[DD-PBE0 on HSE06 geometries] monoclinic HfO2 (space group P21/c), W on Hf's site next to a vacancy of Hf, charge -3, spin 1/2, about C1 symmetry: N↑ − N↓ summed over all Hf atoms = 0.04 electrons, N↑ − N↓ summed over all O atoms = 0.23 electrons, N↑ − N↓ summed over all W atoms = 0.72 electrons
[HSE06-D3(BJ)//r²SCAN+rVV10] amorphous SiO2 with 4.1 OH per nm², reaction (O)2GaMe* + H2O → (O)2Ga(OH)* + CH4 (co-reactant's ligand exchange; following O-H* + GaMe3 → O-GaMe2* + CH4 and then O-H* + O-GaMe2* → (O)2GaMe* + CH4; the grafted Ga is bonded to two O of the surface), 1.45 nm² cell (remark: one patch of a glass that a learned potential made): lowest unoccupied orbital energy of the slab on the vacuum scale after the step, once any gaseous product has left = -1.92 eV
[HISS] normal Si-O bond close to the Si(001)/Si4O5N2 interface, 1.4 Å into the amorphous Si4O5N2 from interface 1, total charge 0, reaction: among the atoms of Si-O + H2O, a step that breaks O-H and forms Si-O and O-H (remark: one path at one site in one model; a more direct path may be much lower; an end point may not be fully relaxed; not checked against measurements): saddle-point energy relative to the neutral site and H2O at infinite separation = 1.82 eV
[r2SCAN] reduced-density amorphous InGaZnO4 (ρ = 5.24 g cm⁻³), Zn atom (bonded to 4 O; to 5 O without the defect; 2.73 Å from the defect) at interstitial H (charge +1; as a hydroxyl; nearest metals Ga at 2.4 Å, In at 2.6 Å, Zn at 2.7 Å, Ga at 2.9 Å and Zn at 3.4 Å) (remark: such values missed their lab check; a learned potential made the glass): ⁶⁷Zn quadrupole coupling constant (C_Q) = 14.5 MHz, η_Q = 0.89
[rev-vdW-DF2] pristine (110) face of RuO2, ordered monolayer of the phosphonic acid C8H19O3P (R-PO(OH)2 → RPO3H* + H*, R = octyl, H* on a surface anion), packing density 3.4 molecules/nm², 2 per supercell (remark: this kind of calculation missed its lab check; r2SCAN+rVV10's magnetism here may be an artefact; such tilts were far too large; without spin, though the layer may be magnetic): mean tilt angle θ of the tails relative to the surface normal = 54 °
[r²SCAN+rVV10] O vacancy plus H close to the interface between amorphous HfO2 and a WS2 monolayer, at a depth of 1.1 Å in amorphous HfO2 from interface 1 (remark: one site in one model; one charge is only metastable; the passivant doesn't stay bonded at the defect; includes a wider rearrangement of the stack; the same calculation in HSE06 missed its lab check): trap level E_t(+3/+2) measured from E_V of the WS2 monolayer = 3.35 eV
[LAK on r²SCAN geometries] amorphous Ga-Zn-O with Ga:Zn = 1:2, H atom (neighbours Ga at 1.62 Å (which has 3 O), Zn at 1.82 Å (3 O); nearest O at 2.81 and 2.84 Å) at an O vacancy holding one H (charge 0; as H on metal; the missing O was bonded to 1 Ga and 3 Zn; nearest metals Ga at 1.7 Å, Zn at 2.0 Å, Zn at 2.8 Å, Zn at 3.1 Å and Ga at 3.5 Å) (remark: a learned potential made the glass; the structure isn't a minimum in HSE06; it may ionize in a larger cell; this form is never the stable one in HSE06): s contribution to the local spin moment in the PAW sphere = 0.001 electrons
[ωB97M-V/SMD//B3LYP-D4] first intermediate in the aqueous cleavage of the Si-O bond of Si(C6H5)(OH)2-OSiH3 (a cluster model of a low-k film or a silane's monolayer) by HF2⁻, 3 further explicit waters, etchant at 1 mol/L, associative path; at this point: adduct: Si–O(leaving group) Wiberg bond index = 0.52, charge of the central Si in Knizia's intrinsic atomic orbital scheme = 1.80 e, IAO charge on the leaving O = -1.02 e, Wiberg bond order of the new Si–F bond = 0.45
[PBEsol] rock-salt ZrN (space group Fm-3m), F on N's site next to a vacancy of N, in the lowest form on its migration path (remark: not checked against measurements): relaxation volume = 3.7 Å³
[r²SCAN ΔSCF on r²SCAN+rVV10 geometries] TiO2(001) (anatase, hydroxylated, terminal OH at 4.7 nm⁻²), N atom (in C5H9N2, which has no bond to the surface; bonded to 3 C; one of 2 alike) of reacted 1,3-dimethylimidazol-2-ylidene (turned into C5H9N2 (with H from the slab, with no bond to the surface)), coverage 0.78 × 10¹⁴ cm⁻² (remark: the real surface's full reconstruction is left out; other products may be lower): N 1s BE (vs. E_vac of the adsorbate-free surface, one-point calibration to experiment) = 407.86 eV
[r2SCAN] ruthenium monosilicide (RuSi) (space group Pm-3m), vacancy-assisted Hf migration, occupying the Si lattice site, associated with a missing Si atom: Q_Bader(Hf), lowest-energy state = 1.65 e, local magnetic moment on Hf in the most stable configuration = 0 μB, ground-state relaxation volume = 2.1 Å³, minimum Hf-Ru distance in the ground state = 2.58 Å, minimum Hf-Si distance in the ground state = 2.91 Å
[ωB97M-V//ωB97X-D3(BJ)] gas-phase reaction BCl2NH2 + NH3 → BCl(NH2)2 + HCl: quantum tunnelling correction factor at 100 °C from the Eckart model for the highest transition state = 1.1, quantum tunnelling correction factor at 200 °C from the Eckart model for the highest transition state = 1, quantum tunnelling correction factor at 300 °C from the Eckart model for the highest transition state = 1, quantum tunnelling correction factor at 400 °C from the Eckart model for the highest transition state = 1
[optB88-vdW//rev-vdW-DF2] I* on Rh(111) at an acac* precoverage of 1.9 nm⁻², 1.57 nm² cell, acac: acetylacetonate (remark: the same calculation in rev-vdW-DF2 missed its lab check on clean surfaces): adsorption energy ΔE_ads (exothermic negative) = -3.33 eV
[r²SCAN+rVV10] otherwise H-passivated (110) surface of Si, band of the antisymmetric Si-H stretch of SiH3 bonded to Si (one mode per cell) at the reacting site after the step Si2H6(g) → Si2H5* + H* (at two bonded surface atoms (bare Ge and bare Ge)), cell area 1.3 nm² (remark: not checked against measurements; the product may have lower forms): IR intensity per cell with the field normal to the surface = 2.2 km/mol
[r²SCAN+rVV10] unpassivated InAs(110) surface, etch step (*As)2(*AsH)InBr → the surface without it + InBr(g) (InBr leaving; once the site has reacted with 1 HBr), 1.57 nm² surface cell (remark: the saddle covers only part of the step): In–As separation at the saddle point (shortest of 3 bonds broken in the reaction) = 2.89 Å, In–As separation at the saddle point (longest of 3 bonds broken in the reaction) = 4.06 Å, lower limit of the imaginary vibrational frequency at the transition state = 37 cm^-1
[LAK on r²SCAN geometries] amorphous Ga-Zn-O with Ga:Zn = 2:1, O atom (bonded to 1 Ga and 2 Zn; 3.84 Å from the defect) at interstitial H (charge +1; as a hydroxyl; nearest metals Zn at 2.4 Å, Ga at 2.4 Å, Ga at 2.5 Å, Zn at 2.6 Å and Ga at 2.7 Å) (remark: such values missed their lab check; a learned potential made the glass): ¹⁷O NMR quadrupolar coupling parameter C_Q = 4.58 MHz
[HSE06 on r²SCAN+rVV10 geometries] ZrO2:Ga (Pca2₁, 6.25% cation-site substitution, 1.56% of O sites vacant for charge balance), lattice-matched to the polar phase's (001) plane under +1% biaxial strain, own minimum-energy orientation, cation disorder from a single Zr30Ga2O63 SQS (remark: not checked against measurements): energy above the polar Pca2_1 film = -4.7 meV per formula unit
[HSE06 on r²SCAN geometries] amorphous In-Zn-O with In:Zn = 1:1, O atom (bonded to 2 In and 1 Zn; 3.85 Å from the defect) at an O vacancy (charge +2; the missing O was bonded to 1 In and 2 Zn; nearest metals Zn at 2.0 Å, Zn at 2.1 Å, In at 2.2 Å, Zn at 3.4 Å and Zn at 3.6 Å) (remark: such values missed their lab check; a learned potential made the glass): ¹⁷O NMR quadrupolar coupling parameter C_Q = 3.40 MHz
[PBEsol on HSE06 geometries] zinc-blende GaP (space group F-43m), Tc on Ga's site, charge -1, spin 1/2, about C3v symmetry, nucleus: Ga with 4 P at 2.34 to 2.36 Å, 3.79 Å from the atom with the most spin, mean of 3 alike (remark: rough, as it's sensitive to the k-mesh; the isotropic part lacks core polarization): A_iso(⁶⁹Ga) = -12.3 MHz, anisotropic part (A∥ − a_iso)/2 of the ⁶⁹Ga hyperfine interaction = -0.89 MHz
[HSE06 ΔSCF] all-amorphous Al2O3-on-SiO2 stack, Al atom (bonded to 2 H at 1.75 to 1.87 Å and 4 O at 1.84 to 1.91 Å; bonded to the added H; 0.3 Å into the amorphous Al2O3 from the interface) at an O vacancy with added 2 H (charge 0; 1.3 Å into the amorphous Al2O3 from the interface) in a stack (remark: atoms' shifts narrowly missed their lab check; one small model of the interface; the frozen core made Al's shifts 12% off in test molecules): ΔBE(Al 2p) vs. the interior mean of defect-free amorphous Al2O3 = 0.03 eV
[HSE06 on r²SCAN geometries] amorphous In-Ga-Zn-O (In:Ga:Zn = 2:1:2), O atom (bonded to 1 Ga and 3 Zn at 1.88 to 2.06 Å), quenched sample no. 5, free of defects (remark: such values missed their lab check; a learned potential made the glass; the sign means little, as η is near 1): ¹⁷O NMR quadrupolar coupling parameter C_Q = 3.13 MHz
[r2SCAN] antipolar orthorhombic (Pbca) ZrO2 with Ce on 12.5% of the cation sites, clamped to the polar phase's (001) plane at +2% biaxial strain, in its own lowest orientation, one quasi-random Zr28Ce4O64 cell (remark: not checked against measurements): pseudocubic lattice parameter, shortest axis = 5.019 Å, middle pseudocubic lattice parameter = 5.226 Å, longest pseudocubic lattice parameter = 5.429 Å
[DD-PBE0 on HSE06 geometries] zircon (ZrSiO4), La_Zr, charge 0, spin 1/2, about C1 symmetry, nucleus: Zr with 8 O at 2.05 to 2.31 Å, 2.11 Å from the atom with the most spin (remark: the defect's images may have set the spin's place; the isotropic part is numerically unsure by about 3 MHz; the isotropic part lacks core polarization): isotropic hyperfine parameter a for zirconium-91 = 10.8 MHz
[r2SCAN] amorphous In-Zn oxide (In:Zn = 1:5), 12 In atoms, defect-free, quenched sample 6 (remark: not checked against measurements; a learned potential made the glass): initial-state ΔBE(In 1s), avg. of the 5 atoms bonded to 5 O vs. avg. of all In = 0.10 eV, initial-state ΔBE(In 1s), avg. of the 6 atoms bonded to 6 O vs. avg. of all In = -0.14 eV